DFT-PBEsol gives GaP (F-43m) (in tension along [100], other stresses relaxed) a true tensile stress (at 15% tensile strain) of 16.0 GPa, a true tensile stress (at 17.5% tensile strain) of 18.5 GPa, a true tensile stress (at 20% tensile strain) of 20.6 GPa, a true tensile stress (at 22.5% tensile strain) of 22.4 GPa, a true tensile stress (at 25% tensile strain) of 23.6 GPa and a true tensile stress (at 27.5% tensile strain) of 24.5 GPa. DFT-r2SCAN gives interstitial O in amorphous In2O3 (at a site where it rests at charge 0 as a peroxide ion, with O bonded to In at 2.21 Å, In at 2.45 Å, In at 2.57 Å, and O bonded to In at 2.18 Å, In at 2.23 Å) (remark: a learned potential made the glass; not checked against measurements, and a related check on crystals missed; a single hole may be bound too weakly; one site in one model; a lower form of another sort isn't counted) an effective correlation energy U of -0.79 eV. r2SCAN + Boltzmann transport gives In3Pd2 (P-3m1) (remark: this method missed its lab check) a phonon-limited resistivity at 373 K (along a) of 9.77 μΩ cm, a phonon-limited resistivity at 373 K (along c) of 15.0 μΩ cm and a phonon-limited resistivity at 373 K (averaged over directions) of 11.1 μΩ cm. HSE06-D3(BJ)//r2SCAN+rVV10 predicts that the reaction O-[C3H9Si]* + Ru(acac)3 → O-Ru(acac)2* + [C3H9Si]acac (Ru(acac)3 = tris(acetylacetonato)ruthenium) at a full inhibitor layer of (dimethylamino)trimethylsilane (bound by SiMe3(NMe2) + H* → SiC3H9* + C2H7N; 2.8 per nm²), less one molecule per cell, on amorphous SiO2 surface with an OH density of 4.1 nm⁻² (1.45 nm² cell) (remark: not checked against measurements; a higher saddle may lie on the way; one patch of a glass that a learned potential made; the slab has a lower form) has a transition-state energy (relative to the separated reactants) of 2.77 eV. DFT-PBEsol gives a foreign Cu atom on the (111) crystal face of Pt (Fm-3m) (unreconstructed, with the B step (close-packed, with a triangular microfacet), on the vicinal (332) surface with terraces 12.8 Å wide, one Cu per 8.3 Å of step, relative to Cu in place of a top-layer Pt atom in the terrace's middle) (remark: not checked against measurements) a site energy (in place of a step-edge Pt atom) of -0.22 eV, a site energy (in place of a top-layer Pt atom at the step's foot) of 0.04 eV, a site energy (attached to the step as an adatom, with the extra Pt atom at the bulk's energy) of -0.04 eV and a site energy (as an adatom on the terrace, with the extra Pt atom at the bulk's energy) of 0.58 eV. DFT (LDA) predicts that layered hexagonal (held flat) ZnO with Li on 4.17% of the cation sites and Ga on 4.17% of the cation sites (stress-free, one quasi-random Zn44Li2Ga2O48 cell) (remark: not checked against measurements) has a lattice constant a of 3.365 Å and a lattice constant c of 4.408 Å. PBE0-D3(BJ)//ωB97X-D3(BJ) gives the gas-phase dissociative ionization e⁻ + SiMe2(SiH3) → SiMe(SiH3) + CH3⁺ + 2 e⁻ (remark: not checked against measurements) a thermochemical threshold energy at 0 K of 12.98 eV. DFT-HSE06 predicts that PdSbZr (Pnma) (r2SCAN structure, axes b < a < c) has a mean Fermi velocity of 4.38 ×10⁵ m/s.